DFT results

r2SCAN gives orthorhombic Bi2MoO6 (Aea2, #41) a magnetic moment of 0.00 Bohr magnetons per atom.

r2SCAN gives tetragonal BBa2Br2Pt2 (I4/mmm, #139) an enthalpy of formation of -1.45 eV per atom.

a learned potential, which relaxed it where DFT didn't gives tetragonal CsPb2Pt5Ti (P4/mmm, #123) a volume after relaxation with a machine-learning potential only of 22.07 A^3/atom, a formation energy after relaxation with a machine-learned potential only of -0.541 eV per atom and a MLIP E_hull (MLIP-relaxed structure) of -30 meV per atom.

optB86b-vdW gives hexagonal ClCsO6Sb4 (P6/mmm, #191) an enthalpy of formation of -1.46 eV per atom.

r2SCAN+rVV10, against HSE06's band edges gives a Sb_Te center in monoclinic AlCs3Te3 (P21/c, #14) a deepest defect energy level (above the VBM or below the CBM, whichever is closer) of 1.33 eV, a defect donor level below the conduction band edge of 2.42 eV and a dopant acceptor level above the VBM of 1.33 eV.

r2SCAN gives tetragonal LiN2P (I-42d, #122) a bulk modulus B_0 of 145 GPa.

r2SCAN gives Ni3Cu2Be4Zn2 (I4/mmm) an enthalpy of formation of -0.29 eV per atom.

r2SCAN predicts that triclinic Se7Sn4Sr3 (P1, #1) has a volume per atom of 30.0 A^3/atom.

r2SCAN predicts that the (001) surface of AcIr3B2 (C2/m) has a specific surface energy of 1.35 J m⁻².

r2SCAN+rVV10 gives anti-Ruddlesden–Popper Bi2Ca4O a crystal density of 5.40 g/cm3, an energy above the convex hull of competing phases of -65 meV per atom and an atomisation energy per atom of 4.16 eV per atom.

r2SCAN predicts that Pd2InAl (P21) has a volume per atom of 16.2 A^3/atom.

r2SCAN predicts that tetragonal Cu2GaZn (P4/nmm, #129) has a magnetic moment of 0.00 Bohr magnetons per atom.